First-principles data

compound  symmetry  theory  result
BiCrMg₁₄  Amm2  r2SCAN meta-GGA  D(E_F) with spin-orbit interaction 0.36 per eV per atom
SnIn₂GeP₄  Fmm2  r2SCAN meta-GGA  D(E_F) with spin-orbit interaction 0.09 per eV per atom
Ir₂Rh₂Co  Immm  r2SCAN meta-GGA  D(E_F) with spin-orbit interaction 1.09 per eV per atom; E_coh (SOC) 5.58 eV per atom
Y3RhIr2Sn3  P-62m  r2SCAN meta-GGA  D(E_F) with spin-orbit interaction 0.48 per eV per atom
FeRh4Ir4  I4/mmm  r2SCAN meta-GGA  D(E_F) with spin-orbit interaction 1.02 per eV per atom; E_coh (SOC) 5.75 eV per atom
Sn₂AlZr₆  P-62m  r2SCAN meta-GGA  D(E_F) with spin-orbit interaction 0.71 per eV per atom
VW2Mo5  I4/mmm  r2SCAN meta-GGA  D(E_F) with spin-orbit interaction 0.47 per eV per atom
Sc3Co2Sn4  C2/m  r2SCAN meta-GGA  D(E_F) with spin-orbit interaction 0.46 per eV per atom
Ni₂TlS₂  I4/mmm  r2SCAN meta-GGA  D(E_F) with spin-orbit interaction 0.67 per eV per atom
IrRuNiV  Pmmm  r2SCAN meta-GGA  D(E_F) with spin-orbit interaction 0.52 per eV per atom; E_coh (SOC) 5.75 eV per atom
IrLa₈Se₄S₃  R-3m  r²SCAN+rVV10  D(E_F) with spin-orbit interaction 0.59 per eV per atom
V₃Ta₂Ge  P6₃/mmc  r2SCAN meta-GGA  D(E_F) with spin-orbit interaction 1.14 per eV per atom
CuIrNi₂  Cmmm  r2SCAN meta-GGA  D(E_F) with spin-orbit interaction 1.01 per eV per atom; E_coh (SOC) 4.83 eV per atom
Y5Ru2Sb  I4/mcm  r2SCAN meta-GGA  D(E_F) with spin-orbit interaction 0.82 per eV per atom
GaIn₃Au₄Sr₂  P-4m2  r2SCAN meta-GGA  D(E_F) with spin-orbit interaction 0.43 per eV per atom
BiLa₃Te₂  Immm  r²SCAN+rVV10  D(E_F) with spin-orbit interaction 0.56 per eV per atom
ZnAu₃Sr₂  Fmmm  r2SCAN meta-GGA  D(E_F) with spin-orbit interaction 0.58 per eV per atom
Am₄S₇  P-42m  r2SCAN meta-GGA  D(E_F) with spin-orbit interaction 1.02 per eV per atom
Bi₂Ba₅Sb  Pbam  r²SCAN+rVV10  D(E_F) with spin-orbit interaction 0.10 per eV per atom
Sn₄AsSeS₂  P2/m  r²SCAN+rVV10  D(E_F) with spin-orbit interaction 0.31 per eV per atom
PdTiSb  F-43m  r2SCAN meta-GGA  D(E_F) with spin-orbit interaction 0.70 per eV per atom
CuV4Te8  F-43m  r²SCAN+rVV10  D(E_F) with spin-orbit interaction 0.26 per eV per atom
Au2Zn5  C2/c  r2SCAN meta-GGA  D(E_F) with spin-orbit interaction 0.29 per eV per atom
AuNi₃Ge₆  R-3m  r2SCAN meta-GGA  D(E_F) with spin-orbit interaction 0.32 per eV per atom